According to MACE-MPA-0 (machine-learned potential), Ba2PdS (R-3m) has a volume of 34.8 Å³ per atom.
At the DFT-r2SCAN level, Sc₂Y₂GaAs₅ (R-3m) shows a volume of 21.9 Å³ per atom.